Compound	Space group	Method	Perceptual lightness L*	a* (CIELAB colour)	CIE b*	Chroma in the CIE L*a*b* colour space
BaMg4Zn2	Cmmm	r2SCAN meta-GGA	86	5	-2	5
RuAl3	Cmcm	r2SCAN meta-GGA	72	1	-1	2
V11Ru	Immm	r2SCAN meta-GGA	80	-1	3	4
V5Sb	Cmmm	r2SCAN meta-GGA	77	0.00	-4	4
Zr6ON5	C2/m	r2SCAN meta-GGA	93	0.00	7	7
AsP	R-3m	r2SCAN+rVV10	76	-3	-4	5
ZrCo2Ga5	I4/mmm	r2SCAN meta-GGA	76	-1	2	2
La2Pt4GaSn3	P-4m2	r2SCAN meta-GGA	75	-4	10	11
La2ScZrP4	P2/m	r2SCAN meta-GGA	69	-1	0.00	2
NiRhAs4	P21/c	r2SCAN meta-GGA	80	0.00	-1	1
PdPt3Se8	R-3m	r2SCAN+rVV10	74	0.00	-1	1
Zr8NbBi2	C2/m	r2SCAN meta-GGA	79	2	3	3
CaNiP2	I-4m2	r2SCAN meta-GGA	64	9	0.00	9
BaPtCuAl5	Imm2	r2SCAN meta-GGA	80	0.00	-2	2
Gd2AlGe2	C2/c	r2SCAN meta-GGA	75	0.00	-2	2
Y2Ir3Pd2B4	Fmmm	r2SCAN meta-GGA	73	2	10	10
LaNiAl4	Pmma	r2SCAN meta-GGA	82	-2	2	3
Eu3InO	Pm-3m	r2SCAN+rVV10	73	-6	3	7
V4W3Mo4	I4/mmm	r2SCAN meta-GGA	80	1	1	1
Sc2MgAu4Ga	R-3m	r2SCAN meta-GGA	79	4	10	11
Pd8In2Se	Immm	r2SCAN meta-GGA	80	0.00	5	5
Ti4CSb2	Pbam	r2SCAN meta-GGA	74	-1	5	5
Ba3Au4	Immm	r2SCAN meta-GGA	70	9	-5	11
Pd5InSe	P4/mmm	r2SCAN meta-GGA	81	3	2	3
Ti4AsN3	P63/mmc	r2SCAN meta-GGA	85	-1	10	10
Ni4Zn3	R-3	r2SCAN meta-GGA	81	-1	12	12
La3RuCu	C2/m	r2SCAN meta-GGA	81	-1	2	2
MnPt2	Cmcm	r2SCAN meta-GGA	83	-1	0.00	1
La2Ni3PtSb4	P-4m2	r2SCAN meta-GGA	75	0.00	5	5
CaNi3B2	P6/mmm	r2SCAN meta-GGA	82	-1	7	7
ScRh3Al2	P-3m1	r2SCAN meta-GGA	76	3	13	13
La4SiTeSe2	P2/m	r2SCAN+rVV10	58	1	-1	2